When Rb2SrCaAs2 (P-4m2) is calculated with DD-r²SCANH, the calculated bandgap energy is 2.2 eV.